Calculated properties

- the reaction CH3CH2CHC* → CH3CHCHC* + H* on N/Ti-terminated TiN(100): rev-vdW-DF2 (remark: not checked against measurements) surface reaction energy ΔE, each adsorbate in its own cell 0.91 eV
- the reaction MoF6* + B* → MoF5* + BF* on Mo(110): optB88-vdW//rev-vdW-DF2 (remark: this method puts whole depositions too far uphill; an adsorbed state has a lower form, perhaps behind a barrier) surface reaction energy ΔE, each adsorbate in its own cell -2.16 eV
- CC(O)CHC(CF3)O* → CHC(CF3)O* + CCO* on Ru(0001): RPBE//rev-vdW-DF2 (remark: not checked against measurements) surface reaction energy ΔE, each adsorbate in its own cell -0.83 eV
- the reaction CCHCHCHCCHCHC* → CHCHCHC* + CCHCHC* on Rh(111): r2SCAN+rVV10//rev-vdW-DF2 (remark: not checked against measurements; the slab's lower magnetic state isn't used) surface reaction energy ΔE, each adsorbate in its own cell 0.20 eV
- a-SiO2 (4.1 OH/nm²), reaction [C2F3O2]* + Mo(CO)6 → [C2F3O2]Mo(CO)5* + CO at a full inhibitor layer of CF3COOH (bound by CF3COOH + OH* → C2O2F3* + H2O; 3.4 per nm²), less one molecule per cell,, 1.45 nm² cell: r2SCAN+rVV10 (remark: not checked against measurements; one patch of a glass that a learned potential made; the separated products may be too high; the slab has a lower form) ΔE_r for non-interacting reactants going to non-interacting products 0.81 eV
- reaction C2H4* → 2 CH2* on Si-terminated hexagonal MoSi2(10-11): r2SCAN+rVV10//rev-vdW-DF2 (remark: not checked against measurements) surface reaction energy ΔE, each adsorbate in its own cell -0.24 eV
- amorphous HfO2, reaction Hf-O + CH3OH → Hf-OCH3 + H-O of one molecule with one Hf-O bond, mean over 3 typical bonds: r2SCAN+rVV10 (remark: this method missed its lab check on reaction energies; a learned potential made the glass; the search is unsure in glasses with a metal; many such bonds gave no path; at some sites the attacked bond doesn't fully break) reaction energy relative to the gas-phase molecule and the pristine glass (negative = exothermic) 3.09 eV